At the ωB97M(2)//PBE0-D3(BJ) level, the gas-phase reaction Zn(OtBu)2 + NH3 → Zn(NH2)(OtBu) + tBuOH (remark: not checked against measurements) shows a 298 K reaction enthalpy of 21.2 kJ/mol.

At the r2SCAN+rVV10//PBE0-D3(BJ) level, the gas-phase reaction Ru(cymene)(chd) → Ru(cyclo[C(CH3)CHCHC(CHCH3)CHCH])(chd) + CH3 (chd: 1,3-cyclohexadiene, cymene: p-cymene) (remark: not checked against measurements) shows a ΔH_r(T = 298 K) of 288.0 kJ/mol.